1. bixbyite In2O3 in Ia-3, No. 206, complex formed by H in an interstitial position and a N dopant on an O site, charge +1, spin 1/2, about C1 symmetry, nucleus: O with 4 In at 2.12 to 2.23 Å, 2.89 Å from the atom with the most spin: DD-PBE0 on HSE06 geometries (remark: this charge is never the stable one) isotropic ¹⁷O hyperfine constant A_iso -8.14 MHz, A_dip(¹⁷O) (A∥ = A_iso + 2A_dip) -7.49 MHz, ∫(ρ↑ − ρ↓) dV over the atom's Voronoi cell 0.039 electrons
2. Lu-doped, O-deficient tetragonal ZrO2 (P42/nmc) with Lu on 6.25% of cation sites and compensating vacancies on 1.56% of O sites, clamped to the polar phase's (111) plane at -2% biaxial strain, in its own lowest orientation, one quasi-random Zr30Lu2O63 cell: DFT-LDA (remark: not checked against measurements) shortest edge length of the pseudo-cubic unit cell 5.016 Å, intermediate pseudocubic lattice parameter 5.023 Å, largest pseudocubic lattice parameter 5.093 Å
3. clean silicon (100) surface with p(2×2) dimer buckling, band of the symmetric C-H stretch of CH2 bonded to C and N (the lower in wavenumber of 2 such; one mode per cell) at the reacting site after the step Hf(NEtMe)4 → Hf(NEtMe)3* + NEtMe*, 1.2 nm² cell: GGA-PBEsol (remark: the product may have lower forms) average bond length for the stretching mode 1.117 Å
4. amorphous InGaZnO4 (a-InGaZnO4), In atom (bonded to 5 O; 2.57 Å from the defect) at interstitial H (charge +1; as a hydroxyl; nearest metals In at 2.6 Å, Ga at 2.7 Å, Zn at 2.7 Å, Zn at 2.8 Å and Ga at 3.0 Å): HSE06 on r2SCAN geometries (remark: such values missed their lab check, which had only other elements; a learned potential made the glass) ¹¹⁵In quadrupolar coupling constant C_Q -249 MHz
5. 6-cation-layer rutile (P42/mnm) GeO2(101) slab in vacuum, at +2% biaxial strain, bare: r2SCAN+rVV10 (remark: not checked against measurements) vertical distance from cation layer 1 to cation layer 2, counted from the surface and averaged over the upper and lower faces 2.364 Å, vertical distance from cation layer 2 to cation layer 3, counted from the surface and averaged over the upper and lower faces 2.379 Å, vertical distance from cation layer 3 to cation layer 4, counted from the surface and averaged over the upper and lower faces 2.390 Å
6. loss of one H atom from adsorbed NH3 to the Mo(110) surface, leaving NH2* and H*, at a CO precoverage of 12.5 per nm², 1.12 nm² cell: harmonic transition-state theory on RPBE//rev-vdW-DF2 (remark: the reactant is unbound in this method, so this means little) log10 of the rate constant of the forward reaction in s⁻¹ at 200 °C 1.0, log10 of the rate constant of the forward reaction in s⁻¹ at 300 °C 3.1, log10 of the rate constant of the forward reaction in s⁻¹ at 400 °C 4.6
7. HfZrO4 in Pc, No. 7, complex formed by H in an interstitial position and a vacancy on the Zr sublattice, an ordered alloy, in its lowest form at each charge: r²SCAN (remark: not checked against measurements) lowest eigenvalue of the elastic dipole tensor in charge state -3, with the Fermi level at the VBM (positive for lattice expansion) 1.8 eV, elastic dipole tensor, middle principal component, q = -3, EF at VBM, positive if the defect expands the lattice 10.5 eV, highest principal component of the elastic dipole tensor, P_max (charge state -3, Fermi level at the valence band maximum, positive for expansion of the host) 14.0 eV
8. interstitial H near the interface of amorphous HfO2 on amorphous In3GaZn2O8, 6.2 Å into the amorphous HfO2 from interface 2, bonded to 1 O at charge +1, bonded to 3 Hf at charge -1: HSE (remark: one site in one model; a metastable level; the H stays a proton, with its electrons on the stack's own atoms; a charge may be bound only by the small cell; this method missed its lab check) thermodynamic charge-state transition energy (0/-1) measured from the valence band top of amorphous In3GaZn2O8 1.87 eV, thermodynamic transition level (0/-1), energy below the conduction band minimum of amorphous In3GaZn2O8 0.40 eV, thermodynamic charge-state transition energy (0/-1) measured from the valence band top of amorphous HfO2 1.77 eV, thermodynamic transition level (0/-1), energy below the conduction band minimum of amorphous HfO2 3.79 eV